First-principles data

DFT-r2SCAN run on KNa11Al4F24 (No. 146) finished: εs = 8.4
DFT-r2SCAN run on Ti2Nb3Al (No. 164) (remark: the magnetic order is undecided) finished: net magnetization = 0.00 μB per atom
DFT-HSE06 run on LiNiO2 (No. 12) finished: average volume per atom = 8.3 A^3/atom
DFT-r2SCAN run on BaPbMnReO6 (No. 44) finished: net magnetization = 0.00 μB per atom
r2SCAN+U run on Ba2PtTiO6 (No. 225) finished: net magnetization = 0.00 μB per atom
phonons alone in r2SCAN, at 300 K run on Cu3BSe4 (No. 121) finished: conduction-electron mean free path at 300 K calculated with r2SCAN plus any correction for spin-orbit interaction = 7.6 nm, intrinsic (phonon-limited) resistivity ρe-ph at T = 300 K (r²SCAN plus SOC correction, if any) = 32.47 μΩ-cm
DFT-HSE06 run on CaRu2H6 (No. 62) finished: theoretical Eg (direct) = 1.77 eV, mass density = 5.64 g/cm^3
r2SCAN+rVV10 run on Mo2S3 (No. 2) finished: bulk modulus B = 109 GPa
Boltzmann equation in r2SCAN+U run on RbCrTiV2O8 (No. 2) (remark: without scattering by spins) finished: κ_lat anisotropy (most conductive over least conductive direction) at T = 300 K calculated with r2SCAN+U = 2.9, lowest directional κL at 300 K (r²SCAN+U) = 2.99 W/mK, r2SCAN+U BTE lattice thermal conductivity κ_lat at 300 K, averaged over x, y and z = 5.01 W/mK
r2SCAN+rVV10 run on As4S4 (No. 121) finished: mass density = 3.39 g/cm^3, decomposition energy (negative if stable) = 29 meV atom⁻¹, cohesive energy per atom = 3.20 eV/atom; vs measured: As4S4 (realgar, P21/c): density = 3.56 g/cm³ (298 K)
r2SCAN+U run on TiWO5 (Cm) finished: ΔEf = -2.57 eV/atom
r2SCAN+rVV10 run on (101) Sr3As4 surface (No. 43) finished: surface energy σ = 0.70 J m-2
derived from AMSET without the carriers' screening of phonons (r2SCAN's bands fitted to HSE06's, with spin-orbit coupling), and from the phonons' Boltzmann equation (r2SCAN+rVV10) run on Sr2ZnAs2 (No. 72), temperature: 300 finished: p-type zT_max at 600 K with κ_lat extrapolated from 300 K = 0.28
DFT-HSE06 run on InHf2O4N (No. 63) finished: theoretical Eg (direct) = 4.64 eV
r2SCAN+DMFT at 600 K with a fixed double counting, paramagnetic, with an assumed rate for phonons run on Tb2Fe3Al (No. 194), double counting: fixed, bands: r2scan, kelvin: 600 finished: electrical resistivity at 600 K from dynamical mean-field theory = 136 μΩ-cm
DFT-PBEsol run on (110) CsSbTe surface (No. 11) (remark: perhaps lowered by a distortion) finished: surface energy σ = 0.12 J m-2